Simulation summary

Compound  Symmetry  System  Theory  Remark  Surface energy [J/m2]
SrLa2O4  Pnma  (100) surface  r2SCAN  -  0.83
Rb2TiSi6O15(111) slab  Cc  -  r2SCAN  may be polar  1.35